Q: What does PET-OMat-S (machine-learned potential) give for rhombohedral CdAl4Sb4S in R3m?
A: The bulk modulus is 48 GPa.

Q: What does PBEsol give for Al2B3N5 in Imm2 (at 6 GPa)?
A: The cell volume per atom is 7.4 Å³/atom.

Task: estimate the HSE06 result for monoclinic In2Ga2P2SbAs in P2.
Answer: E_form -0.31 eV per atom

Task: estimate the rev-vdW-DF2 result for trigonal GeSnS3Te in P3m1 (under biaxial strain of -1% in the (0001) plane).
Answer: cell volume per atom 22.9 Å³/atom

Task: estimate the PBEsol result for orthorhombic MgPtPdGa in Pmmm.
Answer: bulk modulus 153 GPa

Q: What does rSCAN give for tetragonal ZrTi2NbGe2 in P4mm?
A: The DOS within ~0.2 eV of EF is 0.747 states/eV per atom.

Q: What does HSE06 give for monoclinic InGa3BNP4 in Cm?
A: The calculated density is 4.520 g/cm^3, the average nearest-neighbour interatomic distance is 2.084 Å, the lattice parameter a is 12.00 Å, the cell length b is 3.648 Å, the unit-cell parameter c is 9.085 Å and the β (conventional cell) is 119.2 °.

Task: estimate the CAM-B3LYP result for Sr2Al3Ga5S14 in P1 (remark: doubtful: it includes the strain energy of another functional's geometry).
Answer: excess enthalpy over a mechanical mixture of C2/c SrGa4S7 and C2/c SrAl4S7 0.335 meV per atom